r2SCAN meta-GGA gives TaCuGa (I4/mmm) a 4p-projected electron count per Ga site in the occupied bands of 2.6 and a band center ε_4p − EF of occupied Ga states of -3.39 eV.
r2SCAN+rVV10 predicts that LiCaBiCl6 (P-31c) has an average Bader volume per Li atom of 4.0 Å3, an average Bader volume per Ca atom of 12.9 Å3, an average Bader volume per Bi atom of 20.2 Å3 and an average Bader volume per Cl atom of 32.3 Å3.
r2SCAN+rVV10 gives TlAg2TcCl8 (P-1) an avg. Bader charge (Tl) of 1.02 e, an avg. Bader charge (Ag) of 0.64 e, an avg. Bader charge (Tc) of 1.69 e and an avg. Bader charge (Cl) of -0.50 e.
r2SCAN+U shifted to the HSE06 gap gives Na2TlFeF6 (R3) a direct absorption onset at α = 1 μm⁻¹ of 4.20 eV, a theoretical absorption onset energy minus bandgap of 0.02 eV, a direct absorption onset at α = 10 μm⁻¹ of 4.26 eV, a direct absorption coefficient at 589 nm of 0.00 per μm and an ideal solar cell efficiency η (thickness L = 0.5 μm, direct absorption) of 0.0 %.
r2SCAN+rVV10 predicts that La6As5Se (C2/m) has a shortest La–As bond length of 3.04 Å and a shortest La–Se bond length of 3.12 Å.
r2SCAN+U gives NpO(SO4) (C2/c) a shortest S–O bond length of 1.47 Å and a shortest Np–O bond length of 2.08 Å.
r2SCAN meta-GGA predicts that Sr5Ge4 (Pnma) has a 4s-projected electron count per Ge site in the occupied bands of 1.6, a band center ε_4s − EF of occupied Ge states of -7.67 eV, a 4p-projected electron count per Ge site in the occupied bands of 3.8 and a band center ε_4p − EF of occupied Ge states of -1.41 eV.
r2SCAN meta-GGA predicts that Ca10Pt7Si3 (P6_3/mcm) has a N(EF) including spin-orbit coupling of 0.23 per eV per atom and a cohesive energy including spin-orbit coupling of 4.51 eV atom⁻¹.
r2SCAN meta-GGA predicts that BaZnMo2O8 (P-3m1) has a linear pressure coefficient of Eg of -6.9 meV/GPa, a theoretical ∂Eg/∂(ln V) of 0.43 eV, a theoretical logarithmic volume derivative of the minimum direct bandgap of 0.58 eV and a bulk modulus under hydrostatic loading of 62.8 GPa.
r2SCAN meta-GGA gives LaY2Cu2Ga2 (R-3m) a ⟨ε2^inter⟩ (800–2500 nm) of 28.
HSE06 hybrid DFT predicts that Rb3GaF6 (P2_1/c) has a theoretical energy gap of 8.24 eV.
r2SCAN+rVV10 shifted to the HSE06 gap predicts that Sr2MgP2 (Cmc2_1) has a theoretical absorption onset energy minus bandgap of 0.29 eV, a direct absorption onset at α = 10 μm⁻¹ of 2.91 eV, a direct absorption coefficient at 589 nm of 0.00 per μm and an ideal solar cell efficiency η (thickness L = 0.5 μm, direct absorption) of 14.0 %.
r2SCAN meta-GGA gives CaGa2O4 (Ama2) a ρ_calc of 4.23 g/cm³.
r2SCAN+U gives TlMn2O4 (C2/c) an avg. Bader charge (Tl) of 1.42 e, an avg. Bader charge (Mn) of 1.71 e and an avg. Bader charge (O) of -1.21 e.
r2SCAN meta-GGA predicts that the Mössbauer hyperfine parameters of 99Ru in NaCoRuCl6 (C2) has a Ru IS vs. Ru metal of -0.66 mm/s, a signed quadrupole coupling constant (QCC) of Ru of -1.62 mm/s, an EFG tensor eigenvalue Vzz for Ru of -20.9 ×10²¹ V/m² and an EFG asymmetry parameter η at the Ru site of 0.03.
r2SCAN meta-GGA gives TiCr5Ga2 (P-4m2) a theoretical energy gap of 0.00 eV.